First-principles data

We ran r²SCAN on Pd2TeSeS2 (space group P1, #1) (P1 chemical order, 56% hetero-pairs) (remark: doubtful: it includes the strain energy of another functional's geometry) and found that its configurational energy (P21 ordering taken as zero) is 3.181 meV/atom.